Calculated properties

HSEsol predicts that an Y–Y defect pair (YZr–YZr) in zircon-type ZrSiO4 (most stable configuration of each charge state) (remark: the spin is unsure; the supercell may bias an open shell's anisotropy; not checked against measurements) has a slope of the formation energy with tensile biaxial strain in the (001) plane (charge 0) of -348 meV/%, a slope of the formation energy with tensile strain under uniaxial stress along [100] (charge 0, minimum over orientations) of -209 meV/% and a slope of the formation energy with tensile strain under uniaxial stress along [100] (charge 0, maximum over orientations) of -121 meV/%. DFT-HSE06 gives a Zr–Hf defect pair (ZrAl–HfAl) in α-Al2O3 (most stable configuration of each charge state) (remark: the supercell may bias an open shell's anisotropy; not checked against measurements) a slope of the formation energy with tensile biaxial strain in the (001) plane (charge -1, Fermi level at the valence band top) of -686 meV/%, a slope of the formation energy with tensile strain under uniaxial stress along [100] (charge -1, Fermi level at the valence band top, minimum over orientations) of -280 meV/% and a slope of the formation energy with tensile strain under uniaxial stress along [100] (charge -1, Fermi level at the valence band top, maximum over orientations) of -219 meV/%. DFT-r2SCAN gives a Mg–Hf defect pair (MgSi–HfSi) in beta-Si3N4 (most stable configuration of each charge state) (remark: the supercell may bias an open shell's anisotropy; not checked against measurements) a slope of the formation energy with tensile biaxial strain in the (001) plane (charge -1, Fermi level at the valence band top) of -426 meV/%, a slope of the formation energy with tensile strain under uniaxial stress along [100] (charge -1, Fermi level at the valence band top, minimum over orientations) of -274 meV/% and a slope of the formation energy with tensile strain under uniaxial stress along [100] (charge -1, Fermi level at the valence band top, maximum over orientations) of -10 meV/%. DFT-HSE06 predicts that a N–Mg defect pair (NO–MgSc) in cubic Sc2O3 (most stable configuration of each charge state) (remark: the supercell may bias an open shell's anisotropy; not checked against measurements) has a slope of the formation energy with tensile biaxial strain in the (001) plane (charge +1, Fermi level at the valence band top, minimum over orientations) of -64 meV/%, a slope of the formation energy with tensile biaxial strain in the (001) plane (charge +1, Fermi level at the valence band top, maximum over orientations) of 62 meV/%, a slope of the formation energy with tensile strain under uniaxial stress along [110] (charge +1, Fermi level at the valence band top, minimum over orientations) of -35 meV/% and a slope of the formation energy with tensile strain under uniaxial stress along [110] (charge +1, Fermi level at the valence band top, maximum over orientations) of 78 meV/%. DFT-HSE06 predicts that a N–Ga defect pair (NO–GaMg) in MgO (space group Fm-3m) (most stable configuration of each charge state) (remark: the supercell may bias an open shell's anisotropy; not checked against measurements) has a slope of the formation energy with tensile biaxial strain in the (001) plane (charge +1, Fermi level at the valence band top, minimum over orientations) of -46 meV/%, a slope of the formation energy with tensile biaxial strain in the (001) plane (charge +1, Fermi level at the valence band top, maximum over orientations) of -23 meV/%, a slope of the formation energy with tensile strain under uniaxial stress along [110] (charge +1, Fermi level at the valence band top, minimum over orientations) of -55 meV/% and a slope of the formation energy with tensile strain under uniaxial stress along [110] (charge +1, Fermi level at the valence band top, maximum over orientations) of 12 meV/%. HSEsol predicts that substitutional Sc on the Sn site (ScSn) in rutile SnO2 (space group P4_2/mnm) (most stable configuration of each charge state) (remark: the supercell may bias an open shell's anisotropy; not checked against measurements) has a slope of the formation energy with tensile biaxial strain in the (001) plane (charge 0) of -52 meV/% and a slope of the formation energy with tensile strain under uniaxial stress along [100] (charge 0) of -10 meV/%. DFT-r2SCAN gives substitutional Fe on the Hf site (FeHf) in hafnon (HfSiO4) (most stable configuration of each charge state) (remark: the spin is unsure; the supercell may bias an open shell's anisotropy; not checked against measurements) a slope of the formation energy with tensile biaxial strain in the (001) plane (charge 0) of 90 meV/%, a slope of the formation energy with tensile strain under uniaxial stress along [100] (charge 0, minimum over orientations) of 43 meV/% and a slope of the formation energy with tensile strain under uniaxial stress along [100] (charge 0, maximum over orientations) of 43 meV/%. DD-r²SCAN predicts that Mg on Zr's site next to Nb on Zr's site in monoclinic ZrO2 (space group P21/c) (in its lowest form at each charge) (remark: the pair may not be bound; the supercell may bias an open shell's anisotropy; not checked against measurements) has a slope of the formation energy with tensile biaxial strain in the (001) plane (charge -3, Fermi level at the valence band top) of -106 meV/% and a slope of the formation energy with tensile strain under uniaxial stress along [100] (charge -3, Fermi level at the valence band top) of -146 meV/%. DFT-HSE06 predicts that a W–Mg defect pair (WHf–MgHf) in monoclinic HfO2 (space group P2_1/c) (most stable configuration of each charge state) (remark: the supercell may bias an open shell's anisotropy; not checked against measurements) has a slope of the formation energy with tensile biaxial strain in the (001) plane (charge -2, Fermi level at the valence band top) of -13 meV/% and a slope of the formation energy with tensile strain under uniaxial stress along [100] (charge -2, Fermi level at the valence band top) of -71 meV/%. DD-r²SCAN gives a Fe–F defect pair (FeGa–FO) in monoclinic Ga2O3 (most stable configuration of each charge state) (remark: the pair may not be bound; the supercell may bias an open shell's anisotropy; not checked against measurements) a slope of the formation energy with tensile biaxial strain in the (001) plane (charge +2, Fermi level at the valence band top) of 21 meV/% and a slope of the formation energy with tensile strain under uniaxial stress along [100] (charge +2, Fermi level at the valence band top) of 50 meV/%. DFT-HSE06 gives a Cl–Cl defect pair (ClO–ClO) in cuprite Cu2O (most stable configuration of each charge state) (remark: the supercell may bias an open shell's anisotropy; not checked against measurements) a slope of the formation energy with tensile biaxial strain in the (001) plane (charge +1, Fermi level at the valence band top, minimum over orientations) of -35 meV/%, a slope of the formation energy with tensile biaxial strain in the (001) plane (charge +1, Fermi level at the valence band top, maximum over orientations) of -32 meV/%, a slope of the formation energy with tensile strain under uniaxial stress along [110] (charge +1, Fermi level at the valence band top, minimum over orientations) of -63 meV/% and a slope of the formation energy with tensile strain under uniaxial stress along [110] (charge +1, Fermi level at the valence band top, maximum over orientations) of 41 meV/%. DD-r²SCAN gives a vacancy–Hf defect pair (VO–HfAl) in rhombohedral LaAlO3 (space group R-3c) (most stable configuration of each charge state) (remark: rough, as the host's stress is far from linear; the supercell may bias an open shell's anisotropy; not checked against measurements) a slope of the formation energy with tensile biaxial strain in the (001) plane (charge 0) of -266 meV/%, a slope of the formation energy with tensile strain under uniaxial stress along [100] (charge 0, minimum over orientations) of -102 meV/% and a slope of the formation energy with tensile strain under uniaxial stress along [100] (charge 0, maximum over orientations) of -15 meV/%.